Computed values

When cubic TaPt (Pm-3m) is calculated with EAM (force field) (remark: without LO-TO splitting), the top zone-centre optical mode is 127 cm⁻¹.